Simulation summary

monoclinic MgAg2P2S6 [C2/c] by r2SCAN meta-GGA -> hole mass (at 4° from a) 0.92 m_e, hole mass (along b) 1.1 m_e, hole mass (at 4° from the normal to the ab plane) 9.2 m_e
monoclinic Mg2Te3O8 [C2/c] by r2SCAN meta-GGA -> mean Bader basin volume (Mg) 4.8 Å³, mean Bader basin volume (Te) 19.8 Å³, mean Bader basin volume (O) 15.1 Å³
rhombohedral RhZnF6 [R-3] by r2SCAN meta-GGA -> effective density of valence states at 300 K 2.2e+21 per cm³, distance to the next valence band of its spin 0.00 eV, distance to the valence top of the other spin 0.29 eV
monoclinic Fe2TlBr6 [C2] by r²SCAN+U+rVV10 -> formation energy -0.70 eV per atom
orthorhombic AgZr3 [Imm2] by r2SCAN meta-GGA -> formation energy 0.02 eV per atom
orthorhombic Fe2MnCr [Immm] by r2SCAN meta-GGA -> mean Bader charge (Cr) 0.28 e, mean Bader charge (Mn) 0.04 e, mean Bader charge (Fe) -0.16 e
C10H11ClN3O4P [P-1] by r²SCAN+rVV10 -> nearest neighbours (H–N) 1.03 Å, nearest neighbours (C–H) 1.08 Å, nearest neighbours (N–N) 1.12 Å, nearest neighbours (C–O) 1.25 Å, nearest neighbours (C–N) 1.31 Å, nearest neighbours (C–C) 1.38 Å
monoclinic Au2MgCa8 [C2/m] by r2SCAN meta-GGA -> electrons per atom (filled shells, Au 5d) 9.8, band centre from the Fermi level (filled shells, Au 5d) -4.89 eV
orthorhombic Rh2CoMo [Cmcm] by r2SCAN meta-GGA -> formation energy -0.15 eV per atom
FeNi3Zn2 [P4/mmm] by r2SCAN meta-GGA -> magnetic moment 0.00 μB per atom
monoclinic C12H10N2O5Pb [Cc] by r²SCAN + spin-orbit coupling -> r2SCAN gap with the coupling 3.14 eV
tetragonal ZnAu5Sr [I-4m2] by r2SCAN meta-GGA -> nearest neighbours (Au–Zn) 2.66 Å, nearest neighbours (Au–Au) 2.81 Å, nearest neighbours (Sr–Au) 3.10 Å